formula  space group  system  functional  remark  result
GePdPt  P4/nmm, tetragonal  neutral O interstitial (O_i), 24-atom cell  AM05  -  density of states within about 0.4 eV of the Fermi level 0.224 states/eV per atom
(0001)-oriented Ag3Te surface  P63/mmc, hexagonal  9.5 Å film  r2SCAN+SOC  doubtful: it includes the strain energy of another functional's geometry  surface energy 0.62 J/m2
Ag4Ti  I4/m, tetragonal  -  HSE  -  computed band gap 0.00 eV
Ge2MgO6Sn  R3, rhombohedral  -  rVV10  -  bulk modulus 64 GPa
NiTi2  Fd-3m, cubic  Mo substitutional on Ti (MoTi) (6-fold site), 1 in 16  SOGGA11  -  substitution energy 0.64 eV
ordered Mg0.5Hg0.5I  R-3m, rhombohedral  -  SevenNet-l3i5 (machine-learned potential)  doubtful: it relaxed to a cell whose proportions differ from the given one's by over 8%; without LO-TO splitting  highest zone-center phonon frequency 233 cm-1
calcium nickel nitride  P42/mmc, tetragonal  Pd substitutional on Ni (PdNi), 25% Pd  r²SCAN  -  density of states within about 0.4 eV of the Fermi level 0.471 states/eV per atom
TaNb3Ir8  P1  -  r²SCAN  -  formation energy -0.61 eV/atom
CuAuSn  F-43m  neutral Au-on-Cu antisite, 24-atom cell, from the pure elements  PET-OMat-S (machine-learned potential)  -  formation energy 0.02 eV
Mg2MnGaN4  Pmn21  -  MS1  -  hole mass (harmonic mean over directions) 1.459 m_e; largest spin moment on one atom 1.705 μB
Se4WZn  Pnc2, orthorhombic  -  r²SCAN  -  lattice constant a 6.522 Å; lattice constant b 5.484 Å; lattice constant c 7.285 Å; density 7.204 g/cm³; mean distance to the nearest neighbour 2.493 Å; mean distance from Zn to its 6 nearest neighbours 2.611 Å
Rh4CuZn3  I4/mmm  neutral Rh-on-Zn antisite (site 2 of 2), 32-atom cell  r²SCAN  -  density of states within about 0.4 eV of the Fermi level 0.990 states/eV per atom
ordered ZrS0.5Se0.5Te  Pm, monoclinic  sheet, 2 layers  DFT-LDA  -  density of states within about 0.2 eV of the Fermi level 0.196 states/eV per atom
Al3GeSc2Si  Cm, monoclinic  -  SevenNet-0 (machine-learned potential)  -  formation energy -0.50 eV/atom
Ta4V3  P6/mmm, hexagonal  neutral Ta-on-vanadium antisite (Ta_V), 28-atom cell  r²SCAN  -  density of states within about 0.4 eV of the Fermi level 0.933 states/eV per atom
BeHg4Te5  -  (010) film, about 9 Å thick (on the ordered crystal's own axes), with Se for the outermost Te  r²SCAN  -  computed band gap 0.94 eV
Al4Ge2La2Ni  I4/mmm, tetragonal  -  GGA-PBEsol  without LO-TO splitting  highest zone-center phonon frequency 395 cm-1
delafossite copper gallium oxide  -  Re substitutional on Ga (ReGa), 14.3% Re  GGA-PBEsol  doubtful  net spin moment of the cell 2.075 μB
Zr3TaTe8  R-3m  sheet, 1 layer  DFT-LDA  doubtful  density of states within about 0.2 eV of the Fermi level 0.381 states/eV per atom
(110)-oriented ordered Sr0.5Ca0.5O surface  P4/mmm, tetragonal  22.3 Å film  GGA-PBEsol  -  ionization energy 3.67 eV
(101)-oriented Al4Ge2NiSc2 surface  I4/mmm, tetragonal  7.8 Å film  HSE  -  computed band gap 0.00 eV
Hf6CoPd2  Amm2  -  HSE  -  computed band gap 0.00 eV
NbO5V  P21/m, monoclinic  -  GGA-PBEsol  without LO-TO splitting  highest zone-center phonon frequency 976 cm-1
AgPd5Sc4  P4/mmm, tetragonal  -  r²SCAN  -  formation energy -0.82 eV/atom
(11-20)-oriented CaO6SnTe surface  P312, trigonal  10.6 Å film  GGA-PBEsol  -  surface energy 1.35 J/m2
(110)-oriented AsNb2Ta surface  I-4, tetragonal  14.5 Å film  HSE  -  work function 3.73 eV
BaIn4Sb2  C2/m  (010) surface, 7.6 Å film  r²SCAN  doubtful: it includes the strain energy of another functional's geometry  surface energy 0.36 J/m2
Eu5Pd2  C2/c, monoclinic  -  GGA-PBEsol  -  volume 29.5 Å³/atom
Ag3Mg4Rh2  P-3m1, trigonal  -  PET-MAD-S 1.6 (machine-learned potential)  -  volume 16.2 Å³/atom
Cu2NiPt  I-4m2, tetragonal  neutral Cu-site vacancy (VCu) (site 1 of 2), 32-atom cell, from the pure elements  MACE-MPA-0 (machine-learned potential)  -  formation energy 1.27 eV
CuGaPt2Sr  I-4m2, tetragonal  Pd substitutional on Cu (PdCu), 1 in 5  HSE  -  substitution energy -0.13 eV
La3O6Y  R-3, rhombohedral  Pb substitutional on Y (PbY) (site 1 of 2), 1 in 4  r2SCAN0  -  computed gap between filled and empty levels 2.063 eV; net spin moment of the cell 1 μB; largest spin moment on one atom 0.233 μB